Calculated properties

r2SCAN+U predicts that chromic sulphate (R-3) has an electron DOS effective mass of 11 m0, an effective DOS Nc (T = 300 K) of 8.8e+20 per cm³, a separation between the lowest conduction band and the next one of the same spin of 0.00 eV, a hole effective mass mh* of 14 m0, a valence-band density-of-states effective mass of 13 m0 and an effective density of states in the valence band at 300 K of 1.2e+21 per cm³.

r2SCAN+U gives CuZnCoF6 (C2/c) an electron DOS effective mass of 12 m0, an effective DOS Nc (T = 300 K) of 1.1e+21 per cm³, a separation between the lowest conduction band and the next one of the same spin of 0.00 eV, a hole effective mass mh* of 20 m0, a valence-band density-of-states effective mass of 15 m0 and an effective density of states in the valence band at 300 K of 1.5e+21 per cm³.

r2SCAN+rVV10 predicts that Cs2P3 (Fmmm) has an electron DOS effective mass of 0.81 m0, an effective DOS Nc (T = 300 K) of 1.8e+19 per cm³, a spacing of the two lowest CBs of 0.43 eV, a hole effective mass mh* of 0.94 m0, a valence-band density-of-states effective mass of 1.0 m0 and an effective density of states in the valence band at 300 K of 2.6e+19 per cm³.

r2SCAN predicts that calcium lanthanum sulphide (I-42d) has an electron DOS effective mass of 0.78 m0, an effective DOS Nc (T = 300 K) of 1.7e+19 per cm³, a spacing of the two lowest CBs of 0.03 eV, a hole effective mass mh* of 1.0 m0, a valence-band density-of-states effective mass of 2.0 m0 and an effective density of states in the valence band at 300 K of 7e+19 per cm³.

r2SCAN predicts that Ag2WTe4O12 (C2/c) has an electron DOS effective mass of 8.1 m0, an effective DOS Nc (T = 300 K) of 5.8e+20 per cm³, a spacing of the two lowest CBs of 0.00 eV, a hole effective mass mh* of 12 m0, a valence-band density-of-states effective mass of 12 m0 and an effective density of states in the valence band at 300 K of 1e+21 per cm³.

r2SCAN+rVV10 gives Cs2NaAsCl6 (Fm-3m) an electron DOS effective mass of 1.5 m0, an effective DOS Nc (T = 300 K) of 4.6e+19 per cm³, a spacing of the two lowest CBs of 0.86 eV, a hole effective mass mh* of 2.7 m0, a valence-band density-of-states effective mass of 8.7 m0 and an effective density of states in the valence band at 300 K of 6.5e+20 per cm³.

r2SCAN predicts that Cu3MgV4O14 (P1) has an electron DOS effective mass of 3.6 m0, an effective DOS Nc (T = 300 K) of 1.7e+20 per cm³, a separation between the lowest conduction band and the next one of the same spin of 0.07 eV, an energy of the opposite-spin conduction band minimum above the CBM of 0.08 eV, a hole effective mass mh* of 19 m0 and a valence-band density-of-states effective mass of 9.9 m0.

r2SCAN gives hexagonal Dy(OH)3 (P63/m) an electron DOS effective mass of 0.58 m0, an effective DOS Nc (T = 300 K) of 1.1e+19 per cm³, a spacing of the two lowest CBs of 1.84 eV, a hole effective mass mh* of 1.3 m0, a valence-band density-of-states effective mass of 1.4 m0 and an effective density of states in the valence band at 300 K of 4.2e+19 per cm³.

r2SCAN gives Rb2SiP4O13 (P-1) an electron DOS effective mass of 0.52 m0, an effective DOS Nc (T = 300 K) of 9.4e+18 per cm³, a spacing of the two lowest CBs of 0.56 eV, a hole effective mass mh* of 17 m0, a valence-band density-of-states effective mass of 13 m0 and an effective density of states in the valence band at 300 K of 1.1e+21 per cm³.

r2SCAN gives Zr2NiRuSb2 (I-42d) an electron DOS effective mass of 1.2 m0, an effective DOS Nc (T = 300 K) of 3.5e+19 per cm³, a spacing of the two lowest CBs of 0.00 eV, a hole effective mass mh* of 0.75 m0, a valence-band density-of-states effective mass of 0.69 m0 and an effective density of states in the valence band at 300 K of 1.4e+19 per cm³.

r2SCAN gives AgCmS2 (P21/c) an electron DOS effective mass of 0.59 m0, an effective DOS Nc (T = 300 K) of 1.1e+19 per cm³, a separation between the lowest conduction band and the next one of the same spin of 0.47 eV, a hole effective mass mh* of 1.1 m0, a valence-band density-of-states effective mass of 3.5 m0 and an effective density of states in the valence band at 300 K of 1.6e+20 per cm³.

r2SCAN gives Cu2SiS3 (Imm2) an electron DOS effective mass of 1.1 m0, an effective DOS Nc (T = 300 K) of 2.9e+19 per cm³, a spacing of the two lowest CBs of 1.98 eV, a hole effective mass mh* of 0.95 m0, a valence-band density-of-states effective mass of 2.4 m0 and an effective density of states in the valence band at 300 K of 9.3e+19 per cm³.

r2SCAN gives K3LaO3 (Imma) an electron DOS effective mass of 0.61 m0, an effective DOS Nc (T = 300 K) of 1.2e+19 per cm³, a spacing of the two lowest CBs of 1.53 eV, a hole effective mass mh* of 4.5 m0, a valence-band density-of-states effective mass of 10 m0 and an effective density of states in the valence band at 300 K of 8e+20 per cm³.

r2SCAN+rVV10 predicts that TlThBr5 (Immm) has an electron DOS effective mass of 2.4 m0, an effective DOS Nc (T = 300 K) of 9.2e+19 per cm³, a spacing of the two lowest CBs of 0.27 eV, a hole effective mass mh* of 0.82 m0, a valence-band density-of-states effective mass of 1.9 m0 and an effective density of states in the valence band at 300 K of 6.6e+19 per cm³.

r2SCAN+U predicts that Rb2KMn2F7 (I4/mmm) has an electron DOS effective mass of 0.51 m0, an effective DOS Nc (T = 300 K) of 9.3e+18 per cm³, a separation between the lowest conduction band and the next one of the same spin of 1.37 eV, a hole effective mass mh* of 41 m0, a valence-band density-of-states effective mass of 29 m0 and an effective density of states in the valence band at 300 K of 3.8e+21 per cm³.

r2SCAN+rVV10 gives C14H9ClN4O2 (P21) an electron DOS effective mass of 12 m0, an effective DOS Nc (T = 300 K) of 1e+21 per cm³, a spacing of the two lowest CBs of 0.00 eV, a hole effective mass mh* of 4.0 m0, a valence-band density-of-states effective mass of 4.1 m0 and an effective density of states in the valence band at 300 K of 2.1e+20 per cm³.

r2SCAN predicts that zirconium(IV) oxide (Pnma) has an electron DOS effective mass of 4.3 m0, an effective DOS Nc (T = 300 K) of 2.2e+20 per cm³, a spacing of the two lowest CBs of 0.00 eV, a hole effective mass mh* of 2.6 m0, a valence-band density-of-states effective mass of 2.3 m0 and an effective density of states in the valence band at 300 K of 8.9e+19 per cm³.

r2SCAN+rVV10 gives Cs2VSeS2 (C2/m) an electron DOS effective mass of 3.9 m0, an effective DOS Nc (T = 300 K) of 1.9e+20 per cm³, a spacing of the two lowest CBs of 0.42 eV, a hole effective mass mh* of 5.4 m0, a valence-band density-of-states effective mass of 8.4 m0 and an effective density of states in the valence band at 300 K of 6.1e+20 per cm³.

r2SCAN+rVV10 gives C12H9ClN2O4 (P-1) an electron DOS effective mass of 3.3 m0, an effective DOS Nc (T = 300 K) of 1.5e+20 per cm³, a spacing of the two lowest CBs of 0.03 eV, a hole effective mass mh* of 1.7 m0, a valence-band density-of-states effective mass of 2.2 m0 and an effective density of states in the valence band at 300 K of 7.9e+19 per cm³.

r2SCAN gives CaBi2HfO6 (R3) an electron DOS effective mass of 2.0 m0, an effective DOS Nc (T = 300 K) of 6.9e+19 per cm³, a spacing of the two lowest CBs of 0.63 eV, a hole effective mass mh* of 8.6 m0, a valence-band density-of-states effective mass of 19 m0 and an effective density of states in the valence band at 300 K of 2e+21 per cm³.

r2SCAN+U predicts that CaMg30MnO32 (P4/mmm) has an electron DOS effective mass of 0.25 m0, an effective DOS Nc (T = 300 K) of 3.2e+18 per cm³, a separation between the lowest conduction band and the next one of the same spin of 1.04 eV, an energy of the opposite-spin conduction band minimum above the CBM of 0.05 eV, a hole effective mass mh* of 2.6 m0 and a valence-band density-of-states effective mass of 3.6 m0.

r2SCAN+U+rVV10 gives KCoRhCl6 (C2) an electron DOS effective mass of 9.5 m0, an effective DOS Nc (T = 300 K) of 7.3e+20 per cm³, a separation between the lowest conduction band and the next one of the same spin of 0.04 eV, an energy of the opposite-spin conduction band minimum above the CBM of 0.01 eV, a hole effective mass mh* of 5.7 m0 and a valence-band density-of-states effective mass of 4.0 m0.

r2SCAN+rVV10 predicts that C3H2N2O3 (P21/c) has an electron DOS effective mass of 11 m0, an effective DOS Nc (T = 300 K) of 9.6e+20 per cm³, a spacing of the two lowest CBs of 0.00 eV, a hole effective mass mh* of 2.6 m0, a valence-band density-of-states effective mass of 4.9 m0 and an effective density of states in the valence band at 300 K of 2.7e+20 per cm³.

r2SCAN+rVV10 predicts that chlorobenzoic acid (P21) has an electron DOS effective mass of 6.8 m0, an effective DOS Nc (T = 300 K) of 4.5e+20 per cm³, a spacing of the two lowest CBs of 0.00 eV, a hole effective mass mh* of 12 m0, a valence-band density-of-states effective mass of 17 m0 and an effective density of states in the valence band at 300 K of 1.8e+21 per cm³.

r2SCAN+rVV10 predicts that LiTlAgBr3 (P21/m) has an electron DOS effective mass of 0.76 m0, an effective DOS Nc (T = 300 K) of 1.6e+19 per cm³, a spacing of the two lowest CBs of 1.01 eV, a hole effective mass mh* of 1.7 m0, a valence-band density-of-states effective mass of 3.7 m0 and an effective density of states in the valence band at 300 K of 1.8e+20 per cm³.

r2SCAN predicts that SrSnV2O8 (P-3m1) has an electron DOS effective mass of 10 m0, an effective DOS Nc (T = 300 K) of 8.1e+20 per cm³, a spacing of the two lowest CBs of 0.20 eV, a hole effective mass mh* of 2.3 m0, a valence-band density-of-states effective mass of 4.0 m0 and an effective density of states in the valence band at 300 K of 2e+20 per cm³.

r2SCAN+rVV10 predicts that RbTlI2 (P4/mmm) has an electron DOS effective mass of 0.25 m0, an effective DOS Nc (T = 300 K) of 3.2e+18 per cm³, a spacing of the two lowest CBs of 0.75 eV, a hole effective mass mh* of 0.96 m0, a valence-band density-of-states effective mass of 2.6 m0 and an effective density of states in the valence band at 300 K of 1.1e+20 per cm³.

r2SCAN+U predicts that Ni5O8 (Imm2) has an electron DOS effective mass of 7.7 m0, an effective DOS Nc (T = 300 K) of 5.3e+20 per cm³, a separation between the lowest conduction band and the next one of the same spin of 0.23 eV, an energy of the opposite-spin conduction band minimum above the CBM of 0.24 eV, a hole effective mass mh* of 2.0 m0 and a valence-band density-of-states effective mass of 1.2 m0.

r2SCAN gives K3ScU2O9 (P-3m1) an electron DOS effective mass of 24 m0, an effective DOS Nc (T = 300 K) of 2.9e+21 per cm³, a spacing of the two lowest CBs of 0.00 eV, a hole effective mass mh* of 1.8 m0, a valence-band density-of-states effective mass of 2.8 m0 and an effective density of states in the valence band at 300 K of 1.2e+20 per cm³.

r2SCAN+rVV10 gives defect chalcopyrite CdIn2Se4 (I-4) an electron DOS effective mass of 0.15 m0, an effective DOS Nc (T = 300 K) of 1.4e+18 per cm³, a spacing of the two lowest CBs of 1.70 eV, a hole effective mass mh* of 0.78 m0, a valence-band density-of-states effective mass of 1.7 m0 and an effective density of states in the valence band at 300 K of 5.5e+19 per cm³.

r2SCAN+rVV10 predicts that rubidium triiodoplumbate (Pnma) has an electron DOS effective mass of 1.5 m0, an effective DOS Nc (T = 300 K) of 4.4e+19 per cm³, a spacing of the two lowest CBs of 0.00 eV, a hole effective mass mh* of 1.3 m0, a valence-band density-of-states effective mass of 2.1 m0 and an effective density of states in the valence band at 300 K of 7.5e+19 per cm³.

r2SCAN gives InNbF6 (R-3m) an electron DOS effective mass of 25 m0, an effective DOS Nc (T = 300 K) of 3.1e+21 per cm³, a spacing of the two lowest CBs of 0.00 eV, a hole effective mass mh* of 1.4 m0, a valence-band density-of-states effective mass of 1.3 m0 and an effective density of states in the valence band at 300 K of 3.7e+19 per cm³.